First-principles data

TASK gives AlLi$_5$S$_4$ in P2$_1$/m, monoclinic a calculated TASK lowest direct band gap minus fundamental band gap of 0.14 eV.